When Al2 Mg3 N4 (C2/c) is calculated with r²SCAN, the shortest center-to-vertex distance in the Mg coordination polyhedron is 2.140 Å and the longest Mg–X distance (X = first-shell neighbor) is 2.701 Å.
When Cd1 Mg1 O3 Zn1 (P2₁) is calculated with r²SCAN, the shortest center-to-vertex distance in the Mg coordination polyhedron is 1.952 Å and the longest Mg–X distance (X = first-shell neighbor) is 1.986 Å.
We ran PBEsol on magnesium diselenite (C2/c) and found that its shortest center-to-vertex distance in the Mg coordination polyhedron is 2.076 Å and its longest Mg–X distance (X = first-shell neighbor) is 2.124 Å.
We ran PBEsol on Mg1 Se2 Zn1 (Cm) and found that its shortest center-to-vertex distance in the Mg coordination polyhedron is 2.535 Å and its longest Mg–X distance (X = first-shell neighbor) is 2.584 Å.